DFT results

orthorhombic MgSiN2, +1.5% biaxial strain in the (100) plane | MS-PBEl | strain energy 4.912 meV per atom | average in-plane stress (σxx + σyy)/2 (tensile > 0) 5.195 GPa